An O atom (bonded to 1 Ga and 3 Zn; 2.71 Å from the defect) at interstitial H (charge +1; as a hydroxyl; nearest metals Zn at 2.3 Å, Zn at 2.4 Å, Ga at 2.5 Å, Zn at 2.5 Å and Zn at 2.6 Å) in gallium zinc oxide (amorphous, 1 Ga per 2 Zn) was studied in r2SCAN (remark: such values missed their lab check; a learned potential made the glass), where its oxygen-17 quadrupolar coupling C_Q equals 2.23 MHz and its asymmetry parameter η of the electric field gradient tensor equals 0.80.
Experiment gives VSi2 (P6222) a work function of 3.2 eV (298 K). Within RPBE//rev-vdW-DF2, the (10-11) surface of VSi2 (P6222) (outer planes as cut: V/VSi/Si/Si2 at depths of 0.0/0.6/1.1/1.7 Å) (remark: not checked against measurements) is found to have a WF of 3.56 eV.
Within r2SCAN with HSE06 band edges, a germanium atom occupying a silicon lattice site (Ge_Si) in B20 RuSi (chemical potentials referenced to the elemental phases) (remark: an unsure finite-size correction; not checked against measurements) is found to have a formation energy (EF = Eg/2) of 0.89 eV and an energetically most favorable charge state, Fermi level halfway between VBM and CBM of 0.00 e.
Within PBEsol, polar orthorhombic (Pca21) HfO2 with Sr on 3.12% of the cation sites and compensating vacancies on 1.56% of the O sites (clamped to the polar phase's (111) plane at -3% biaxial strain, in its own lowest orientation, one quasi-random Hf31SrO63 cell) (remark: not checked against measurements) is found to have a total energy difference with respect to the Pca2_1 ferroelectric film of -0.4 meV per formula unit.
Within HSE06, F at an interstitial site in a-Ga2O3 (EF − E_CBM = 0, Δμ = 0 with respect to ½F2) (remark: a learned potential made the glass; not checked against measurements) is found to have a root-mean-square deviation of the formation energy from its site average, charge -1 of 0.25 eV.
Within ωB97X-D3(BJ), gaseous Mo(NtBu)(OH)2⁺ (doublet, cation of: (tert-butylimido)dihydroxomolybdenum) is found to have a Hirshfeld atomic charge of Mo of 1.01 e, a NtBu Hirshfeld charge of 0.13 e, a Hirshfeld partial charge of each hydroxide ligand of -0.06 e, a spin population (Hirshfeld) of the molybdenum atom of 0.98, an integrated Hirshfeld spin density on the tert-butylimido ligand of -0.03 and a spin population on each coordinated hydroxide from Hirshfeld analysis of 0.02.
Within HSE06, samarium-doped ZrO2 in the polar Pca2_1 phase, Sm on 18.8% of cation sites with compensating V_O on 4.69% of O sites (stress-free, Zr26Sm6O61 SQS supercell, one configuration) (remark: not checked against measurements; the polar phase is strongly distorted) is found to have a VRH bulk modulus of 183 GPa and a Hill shear modulus, GH of 79 GPa.
the P-O acid hydrolysis step in PSG wet etching by aqueous H3O⁺ (cluster model PO(OH)2-OPO(OH)2) (3 additional explicit water molecules, 1 M etchant, associative mechanism) was studied in r2SCAN-D4/SMD//B3LYP-D4 (remark: this method missed its lab check; probably too high, as the hydronium must stay beside the bond), where its ΔG‡(25 °C, largest rise from reactants or any earlier minimum) equals 86.8 kJ mol⁻¹ and its log10(k_Eyring/s⁻¹) per bond at 25 °C with 1 mol/L etchant equals -2.4.